Task: estimate the r²SCAN result for the strontium neptunium fluoride SrNp$_2$F$_{12}$ (No. 140).
Answer: maximum phonon frequency 599 cm^-1, highest LO phonon frequency at Γ 594 cm^-1, average phonon frequency ⟨ω⟩ 243 cm^-1, Debye temperature from the first moment of the phonon density of states 467 K, width of the largest phonon bandgap 40 cm^-1 and vibrational energy at 0 K 45.2 meV/atom

Task: estimate the r2SCAN+rVV10 result for tin(IV) fluoride (No. 139).
Answer: maximum phonon frequency 726 cm^-1, highest LO phonon frequency at Γ 726 cm^-1, average phonon frequency ⟨ω⟩ 291 cm^-1, Debye temperature from the first moment of the phonon density of states 558 K, width of the largest phonon bandgap 184 cm^-1 and vibrational energy at 0 K 54.1 meV/atom

Q: What does r²SCAN give for the barium manganese rhodium oxide BaMnRhO$_6$ (No. 149) (remark: may be too low, without LO-TO splitting)?
A: The maximum phonon frequency is 674 cm^-1.

Task: estimate the r²SCAN result for rhombohedral chromium sesquisulfide.
Answer: maximum phonon frequency 387 cm^-1, highest LO phonon frequency at Γ 377 cm^-1, average phonon frequency ⟨ω⟩ 255 cm^-1, Debye temperature from the first moment of the phonon density of states 490 K, width of the largest phonon bandgap 11 cm^-1 and vibrational energy at 0 K 47.5 meV/atom

Q: What does r²SCAN give for AgInTiS3 (Cmcm) (remark: has imaginary modes; may be too low, without LO-TO splitting)?
A: The maximum phonon frequency is 374 cm^-1.

Task: estimate the r2SCAN+rVV10 result for Pa$_2$N$_3$Cl (No. 12).
Answer: maximum phonon frequency 768 cm^-1, highest LO phonon frequency at Γ 704 cm^-1, average phonon frequency ⟨ω⟩ 307 cm^-1, Debye temperature from the first moment of the phonon density of states 589 K, width of the largest phonon bandgap 0 cm^-1 and vibrational energy at 0 K 57.1 meV/atom

Q: What does r2SCAN+U give for BaMn(BO3)2 (R-3)?
A: The maximum phonon frequency is 1345 cm^-1, the highest LO phonon frequency at Γ is 1321 cm^-1, the average phonon frequency ⟨ω⟩ is 519 cm^-1, the Debye temperature from the first moment of the phonon density of states is 996 K, the width of the largest phonon bandgap is 203 cm^-1 and the vibrational energy at 0 K is 96.5 meV/atom.

Q: What does r²SCAN give for the yttrium copper zirconium sulfide YCuZrS$_4$ (No. 74) (remark: may be too low, without LO-TO splitting)?
A: The maximum phonon frequency is 361 cm^-1.